Calculated properties

Formula  Case  Method  Distance between V and its nearest neighbor Se in the 0 charge state [Å]  Displacement of V from the lattice site in charge state 0 [Å]
wurtzite cadmium selenide  substitutional vanadium on the Cd site  r²SCAN+rVV10  2.53  0.13